crystal & system & method & remark & distance from the attacked Ge to the leaving Se [Å] & distance from the attacked Ge to the molecule's F [Å] & distance from the molecule's F to the transferred H [Å] & distance from the leaving Se to the transferred H [Å] \\
\hline
GeSe$_2$ (amorphous) & reaction Ge-Se + HF → Ge-F + H-Se of one molecule with one Ge-Se bond, product of attack on a representative 2.38 Å Ge–Se bond, attacked Ge initially coordinated by 4 Se, leaving Se by 2 Ge at 80° to that bond & r²SCAN+rVV10 & a learned potential made the glass & 3.32 & 1.77 & 4.20 & 1.48 \\